{"compound": "β polymorph of Si3N4 with 6.0 NH2 and 6.0 NH per nm² on its (0001) facet", "system": "one impact of a neutral 25 eV Ar atom, perpendicular incidence, aimed 0.1 Å off the highest Si atom, path 0.52 Å from H (0.9 Å above the top) and 0.98 Å from N (at the top), substrate at 0 K, depths from the host's highest atom, positive downward, negative above", "method": "r2SCAN molecular dynamics", "remark": "one trajectory, not a mean", "projectile–nearest-atom separation at 44.5 fs [Å]": 1.89, "projectile–nearest-atom separation at 46.9 fs [Å]": 1.89, "projectile–nearest-atom separation at 87.7 fs [Å]": 2.49, "projectile–nearest-atom separation at 118.4 fs [Å]": 2.76, "projectile–nearest-atom separation at 133.1 fs [Å]": 2.72, "projectile–nearest-atom separation at 163.2 fs [Å]": 3.26}
{"compound": "gas-phase protonolysis TS for Hf(NH2)I3 + NH3 → Hf(NH2)2I2 + HI", "system": "on the S = 0 spin surface", "method": "ωB97X-D3(BJ)", "Hf···I separation in the bond undergoing cleavage [Å]": 3.55, "Mayer bond index of the breaking Hf···I bond": 0.21, "H···N separation in the bond undergoing cleavage [Å]": 1.81, "Mayer bond index of the breaking H···N bond": 0.11, "length of the forming Hf–N bond [Å]": 2.06, "Mayer bond order between the bond-forming Hf and N atoms": 1.01}
{"compound": "diamond (C)", "system": "oxygen on a lattice site paired with sulfur on a lattice site (OC–SC), charge +1, spin 1/2, about Cs symmetry, nucleus: C with 4 C at 1.54 to 1.55 Å, 2.51 Å from the atom with the most spin, mean of 2 alike", "method": "HSE06 hybrid DFT", "¹³C isotropic hyperfine parameter a_iso [MHz]": 14.9, "¹³C anisotropic hyperfine parameter b (A∥ = a + 2b) [MHz]": 1.46, "integrated spin magnetization in the atom's Voronoi volume [electrons]": 0.010, "s-orbital spin population in the atom's PAW sphere [electrons]": 0.002, "spin-up minus spin-down p occupation in the atom's PAW sphere [electrons]": 0.006}
{"compound": "single In adatom at a close-packed step on the Mo(110) surface", "method": "transition-state theory on PBEsol with r2SCAN+rVV10's prefactor", "remark": "the same calculation in r2SCAN+rVV10 missed its lab check on barriers", "intralayer hop rate per path on the terrace, 25 °C [s⁻¹]": 8.1e+07, "intralayer hop rate per path on the terrace, 100 °C [s⁻¹]": 6.1e+08, "intralayer hop rate per path on the terrace, 250 °C [s⁻¹]": 6.1e+09, "intralayer hop rate per path on the terrace, 400 °C [s⁻¹]": 2.2e+10}
{"compound": "a Ge vacancy near the interface of SiO2 on Si0.75Ge0.25(110) strained to Si", "system": "4.6 Å into the Si0.75Ge0.25 from interface 2, at a site bonded to 4 Si", "method": "HSE06 hybrid DFT", "remark": "one site in one model; the defect moves or rebonds away from this site; this method missed its lab check", "trap energy E_T − E_V for the +1/-2 transition, with respect to the Si0.75Ge0.25 valence band [eV]": 0.38, "depth of the (+1/-2) level below the Si0.75Ge0.25 conduction band minimum [eV]": 0.52, "thermodynamic transition level ε(+1/-2) relative to the valence band maximum of amorphous SiO2 [eV]": 4.24, "trap depth below the conduction band of amorphous SiO2, +1/-2 transition [eV]": 3.23}
{"compound": "reaction Ir(CH2CHCHCH2)(Cp)* → Ir(CH2CHCHCH2)* + (Cp)* on Ir(111) precovered with 1.9 (Cp) per nm²", "system": "surface cell area 1.61 nm²", "method": "RPBE//rev-vdW-DF2", "remark": "the layer has a lower arrangement that the search missed; DFT didn't follow the whole path; the reactant is unbound in this method, so this means little", "transition-state energy relative to the adsorbed reactant [eV]": 1.71}
{"compound": "entrance-channel complex of the gas-phase Sn(CH3O)Cl + CH3OH → Sn(CH3O)2 + HCl protolysis", "system": "singlet state", "method": "PBE0-D3(BJ)//ωB97X-D3(BJ)", "remark": "not checked against measurements", "enthalpy relative to the separated reactants at 298 K [kJ mol⁻¹]": -56.5}
{"compound": "As dangling bond (backed by two Ga) with Se in place of the As near the interface of Al2O3 on As-terminated GaAs(001)", "system": "0.7 Å deep in GaAs, interface 1, top As-terminated GaAs(001)/Al2O3 interface", "method": "HSE06 hybrid DFT", "remark": "one site in one model; one charge is only metastable; this method missed its lab check", "trap energy E_T − E_V for the +2/0 transition, with respect to the GaAs valence band [eV]": -0.05}
{"compound": "H-containing amorphous SiOCN (11 at.% H, simulated as Si40O40N18C10H14)", "system": "reaction Si-O + CH3OH → Si-OCH3 + H-O of one molecule with one Si-O bond, site selected as typical, Si–O distance 1.64 Å, first shell of 2 O and 2 C for the attacked Si and 2 Si for the leaving O, Si–O–Si = 120°", "method": "r2SCAN+rVV10", "remark": "the glass is a bond-switching model; other bonds change too; the attacked bond doesn't fully break", "zero-point correction to E_TS, with the free gas and the empty glass as reference [eV]": 0.06, "ZPVE contribution to the reaction energy ΔE_r (w.r.t. the gas-phase reactant and guest-free glass) [eV]": 0.12}
{"compound": "Mg single atom on defective free-standing 1H-MoTe2 monolayer with one missing Mo atom", "system": "relaxed adsorption geometry", "method": "r2SCAN+rVV10", "net Bader charge of Mg [e]": 1.63, "distance of closest approach between Mg and Te atoms [Å]": 2.79}
{"compound": "cubic intermetallic RuAl", "space_group": "Pm-3m, cubic", "system": "lanthanum diffusing by the vacancy mechanism, substitutional on the Al site, paired with V_Al", "method": "r2SCAN meta-GGA", "remark": "not checked against measurements; a structure wasn't relaxed in its final electronic state; an upper bound; activation energies built on it missed their lab check", "activation energy for migration in three dimensions [eV]": 3.96, "energy of the highest solute–vacancy exchange transition state above the lowest-energy solute–vacancy pair [eV]": 1.82}
{"compound": "amorphous gallium-zinc oxide (5:1 Ga:Zn)", "system": "nearest metal to an H on metal at interstitial H (charge -1)", "method": "HSE06 ΔSCF on r2SCAN geometries", "remark": "not checked against measurements; a learned potential made the glass; without the cell's charged background, about 0.2 eV higher per unit of positive charge; some sites include a lasting rearrangement of the glass; most sites probably have a lower form", "Ga 2p core-level shift (CLS) averaged over 26 Ga sites and referenced to the mean Ga binding energy in the defect-free film [eV]": -0.24, "lowest Ga 2p chemical shift from the mean gallium binding energy in the defect-free film (26 sites where the atom is gallium) [eV]": -0.77, "ΔBE(Ga 2p) relative to the Ga mean in the defect-free film (max of 26 Ga sites) [eV]": 0.30, "average Ga 2p BE shift for the 11 sites with 3 O and 1 H nearest neighbors (vs. the Ga mean in the defect-free film) [eV]": -0.03, "average Ga 2p BE shift for the 13 sites with 4 O and 1 H nearest neighbors (vs. the Ga mean in the defect-free film) [eV]": -0.37, "Zn 2p core-level shift (CLS) averaged over 6 Zn sites and referenced to the mean Zn binding energy in the defect-free film [eV]": 0.03}